DFT results

r2SCAN+SOC gives a neutral Sc vacancy defect (VSc) in ScZrRh₆ in #123 (32-atom host supercell, chemical potentials taken from the elemental phases) (remark: doubtful: it includes the strain energy of another functional's geometry) an energy of formation of 4.7 eV. HSE06 gives a neutral Hf vacancy defect (VHf) in a sheet of Hf₂TiTe₆ (27-atom host supercell, chemical potentials taken from the elemental phases) (remark: doubtful: it includes the strain energy of another functional's geometry) an energy of formation of 5.5 eV. LDA gives a neutral Se vacancy (next to 3 Cd and 1 Mg) in MgCdSSe in Cm (36-atom cell, from the pure elements) (remark: doubtful: it includes the strain energy of another functional's geometry) an energy of formation of 3.2 eV. TM predicts that a neutral Ag vacancy in AgGeAsO5 in C2/c (32-atom cell, from the pure elements) (remark: doubtful: it includes the strain energy of another functional's geometry) has an energy of formation of 0.6 eV. vdW-DF2 predicts that a neutral As vacancy (site 2 of 3) in Al8P2As3Sb3 in Cm (32-atom cell, from the pure elements) (remark: doubtful: it includes the strain energy of another functional's geometry) has an energy of formation of 3.2 eV. r²SCAN gives a neutral Zn-on-Ga antisite (ZnGa) in Zn₃GaAlN₄ in #9 (36-atom host supercell, chemical potentials taken from the elemental phases) an energy of formation of 2.0 eV. AM05 predicts that a neutral Pt-on-Sn antisite in Pt9InSn2 in P4/mmm (24-atom cell, from the pure elements) (remark: doubtful: it includes the strain energy of another functional's geometry) has an energy of formation of 2.4 eV. r²SCAN predicts that a neutral Cu vacancy defect (VCu) in Ti₃Cu in #223 (titanium-rich, 32 atoms/cell) has an energy of formation of 2.7 eV. GAM gives a neutral Si vacancy (site 2 of 4) in Co3Ni3Si4 in Pmm2 (30-atom cell, from the pure elements) (remark: doubtful: it includes the strain energy of another functional's geometry) an energy of formation of 3.3 eV. MACE-MPA-0 (machine-learned potential) gives a neutral Se-on-Te antisite (SeTe) in TiPtSe₃Te in #156 (24-atom host supercell, chemical potentials taken from the elemental phases) (remark: doubtful: it includes the strain energy of another functional's geometry) an energy of formation of -0.2 eV. SCAN+rVV10 gives the neutral O interstitial (Oᵢ) in In₄NP₂As in #38 (32-atom host supercell, chemical potentials taken from the elemental phases) (remark: doubtful: it includes the strain energy of another functional's geometry) an energy of formation of -2.0 eV. MACE-MPA-0 (machine-learned potential) gives a neutral Si vacancy (site 5 of 9) in WCo4NiSi9 in R3m (45-atom cell, from the pure elements) an energy of formation of 2.3 eV. BEEF-vdW gives a neutral B interstitial in HfZr3NbN5 in R3m (30-atom cell, from the pure elements) (remark: doubtful: it includes the strain energy of another functional's geometry) an energy of formation of 3.9 eV. PBEsol predicts that a neutral Mg vacancy (site 4 of 4) in Mg3Y2 in P4/mmm (40-atom cell, Y-rich) has an energy of formation of 1.5 eV. PBEsol gives a neutral Mn-on-Zr antisite (13-fold site) in Zr3Mn2Au in P4/mmm (24-atom cell, from the pure elements) (remark: doubtful: the cells may be in different spin or electronic states, so their differences needn't come from the stated change) an energy of formation of 1.2 eV. PBEsol predicts that a neutral Ag vacancy defect (VAg) (site 3 of 5) in PdAu₃Ag₅Sn₃ in #156 (48-atom host supercell, chemical potentials taken from the elemental phases) has an energy of formation of 1.2 eV.